Computed values

formula & space group & system & functional & remark & result \\
\hline
cobalt nitride (Co₈N) & #225 & (111) face, 4.1 Å film & HISS & doubtful: this k-mesh is coarse for a metal & vacuum work function 4.57 eV \\
HfNb₅Pd₄Al₆ intermetallic & #38 & - & DFT-PBEsol & - & volume per atom 16.8 Å^3/atom \\
La₂Rh₃Au intermetallic & #166 & neutral antisite rhodium on the lanthanum sublattice, 24-atom cell & DFT-r2SCAN & - & average outward movement of the atoms coordinating the defect site -0.082 Å; maximum host-atom displacement 0.695 Å \\
MoFe₄ intermetallic & #87 & (101) face, 7.9 Å film & r2SCAN+rVV10 & doubtful & D(E) averaged from about 0.2 eV below to about 0.2 eV above EF 0.632 states/eV per atom; spin polarization near the Fermi level 1.55 %; largest local magnetic moment (spin contribution) 2.978 μ_B \\